Computed values

transition-state theory on optB88-vdW//r2SCAN+rVV10 predicts that the reaction [C2H3O2]* + MoF6 → F* + [C2H3O2]MoF5* at a full inhibitor layer of acetic acid (bound by AcOH → C2H3O2* + ½ H2; 7.4 per nm²) on bare W(110) (1.48 nm² cell, gas at 10 Pa) (remark: not checked against measurements; each molecule is taken to wait as the bound ion; the adsorbed precursor is ionized, so this holds only at about one per cell; with estimated vibrations) has an Arrhenius activation energy referenced to the adsorbed state at 400 °C of 3.45 eV and a lg(k/s⁻¹) for the reaction starting from the adsorbed state, 400 °C of -13.8.

transition-state theory on rev-vdW-DF2//r2SCAN+rVV10 gives the reaction [C5H7O2]* + MoCp2H2 → H* + [C5H7O2]MoH(C5H5)2 (MoCp2H2 = bis(cyclopentadienyl)dihydridomolybdenum) at a full inhibitor layer of acetylacetone (enol) (bound by Hacac + NH2* → C5H7O2* + NH3; 3.4 per nm²) on a-Si₃N₄ with 4.3 NH₂/nm² and 4.3 NH/nm² (in-plane cell area 1.16 nm², pressure of the gas 10 Pa) (remark: not checked against measurements; a structure isn't fully relaxed; from a constrained structure, not a true saddle; its edge-sharing tetrahedra may be unusually reactive; one patch of a glass that a learned potential made; the slab has a lower form; with estimated vibrations) an Arrhenius activation energy referenced to the adsorbed state at 250 °C of 6.25 eV, a lg(k/s⁻¹) for the reaction starting from the adsorbed state, 250 °C of -48.7 and a log10 of the reaction probability per impingement at T = 250 °C of -61.0.

transition-state theory on r2SCAN+rVV10 predicts that the reaction O-H* + MoCl5 → O-MoCl4* + HCl at a full inhibitor layer of acetylacetone (enol) (bound by Hacac + OH* → C5H7O2* + H2O; 3.0 per nm²), less one molecule per cell, on hydroxylated m-ZrO₂(1̄11) surface (4.5 bridging OH/nm²) (in-plane cell area 1.33 nm², pressure of the gas 10 Pa) (remark: not checked against measurements; from a constrained structure, not a true saddle; the reference layer relaxed to a lower form; the top may be a constrained point on the way into the layer; with estimated vibrations) has an Arrhenius activation energy referenced to the adsorbed state at 400 °C of 0.51 eV, a log₁₀ of the Arrhenius prefactor for the surface reaction starting from the adsorbed state, in s⁻¹, at 400 °C of 11.2, a lg(k/s⁻¹) for the reaction starting from the adsorbed state, 400 °C of 7.4, a base-10 logarithm of the reverse rate coefficient in s⁻¹ at 400 °C of 3.6 and a log10 of the reaction probability per impingement at T = 400 °C of -4.4.

transition-state theory on r2SCAN+rVV10 gives the reaction O-H* + GeH4 → O-GeH3* + H2 on amorphous Si2N2O with 1.7 NH2, 3.4 OH and 3.4 NH per nm² (1.18 nm² cell, gas at 10 Pa) (remark: this method missed its lab check on sticking probabilities; its edge-sharing tetrahedra may be unusually reactive; one patch of a glass that a learned potential made; the slab has a lower form) an Arrhenius activation energy referenced to the adsorbed state at 250 °C of 1.56 eV, a log₁₀ of the Arrhenius prefactor for the surface reaction starting from the adsorbed state, in s⁻¹, at 250 °C of 11.1, a lg(k/s⁻¹) for the reaction starting from the adsorbed state, 250 °C of -3.9, a base-10 logarithm of the reverse rate coefficient in s⁻¹ at 250 °C of -5.6 and a log10 of the reaction probability per impingement at T = 250 °C of -16.4.

transition-state theory on r2SCAN+rVV10 gives the reaction O-H* + WCl5 → O-WCl4* + HCl on a-Al₂O₃ with a surface OH coverage of 7.2 per nm² (in-plane cell area 1.11 nm², pressure of the gas 10 Pa) (remark: this method missed its lab check on sticking probabilities; a lower path may exist; includes a surface proton's move; one patch of a glass that a learned potential made; the adsorbed molecule has a nearly broken bond; the slab has a lower form; with estimated vibrations) an Arrhenius activation energy referenced to the adsorbed state at 250 °C of 0.88 eV, a log₁₀ of the Arrhenius prefactor for the surface reaction starting from the adsorbed state, in s⁻¹, at 250 °C of 13.7 and a lg(k/s⁻¹) for the reaction starting from the adsorbed state, 250 °C of 5.3.

transition-state theory on rev-vdW-DF2//r2SCAN+rVV10 predicts that the reaction [C4H7O]* + Ru(tmm)(CO)3 → [C4H7O]Ru(tmm)(CO)2* + CO (Ru(tmm)(CO)3 = tricarbonyl(trimethylenemethane)ruthenium) at a full inhibitor layer of butanal (bound by butanal → C4H7O* + H*; 3.8 per nm²), less one molecule per cell, on bare C54-phase TiSi₂(001) (in-plane cell area 1.57 nm², pressure of the gas 10 Pa) (remark: not checked against measurements; a spectator ligand has slipped on or left its metal; the slab has a lower form; with estimated vibrations) has an Arrhenius activation energy referenced to the adsorbed state at 250 °C of 1.79 eV, a lg(k/s⁻¹) for the reaction starting from the adsorbed state, 250 °C of -5.8, a base-10 logarithm of the reverse rate coefficient in s⁻¹ at 250 °C of 12.2, an E_a for desorption of the gaseous product (Arrhenius, 250 °C) of 0.31 eV, a log10 k_des (k_des in s⁻¹) for the gaseous product at 250 °C of 12.7 and a log10 of the reaction probability per impingement at T = 250 °C of -17.8.

transition-state theory on HSE06-D3(BJ)//r2SCAN+rVV10 predicts that the reaction O-H* + Ru(EtCp)2 → O-Ru(EtCp)* + EtCpH (Ru(EtCp)2 = bis(ethylcyclopentadienyl)ruthenium) at a full inhibitor layer of butylphosphonic acid (bound by BuPO3H2 + OH* → PC4H10O3* + H2O; 1.4 per nm²) on W native oxide, modeled as a-WO₃ with 4.1 OH/nm² (in-plane cell area 1.46 nm², pressure of the gas 10 Pa) (remark: not checked against measurements; an upper limit; from a constrained structure, not a true saddle; its electronic state is in doubt; one patch of a glass that a learned potential made; with estimated vibrations) has an Arrhenius activation energy referenced to the adsorbed state at 250 °C of 1.46 eV and a lg(k/s⁻¹) for the reaction starting from the adsorbed state, 250 °C of -0.9.

transition-state theory on rev-vdW-DF2//r2SCAN+rVV10 gives the reaction [C4H10O3P]* + Ru(PhEt)(Et-chd) → [C4H10O3P]Ru(PhEt)* + Et-chd (Ru(PhEt)(Et-chd) = (1-ethyl-1,4-cyclohexadiene)(ethylbenzene)ruthenium) at a full inhibitor layer of butylphosphonic acid (bound by BuPO3H2 + OH* → PC4H10O3* + H2O; 3.4 per nm²), less one molecule per cell, on amorphous SiO2 with 4.1 OH per nm² (1.45 nm² cell, gas at 10 Pa) (remark: not checked against measurements; from a constrained structure, not a true saddle; one patch of a glass that a learned potential made; the constraint may raise the top; the products lie above the transition state; the slab has a lower form; with estimated vibrations) an Arrhenius activation energy referenced to the adsorbed state at 250 °C of 2.70 eV, a lg(k/s⁻¹) for the reaction starting from the adsorbed state, 250 °C of -13.0 and a log10 of the reaction probability per impingement at T = 250 °C of -24.7.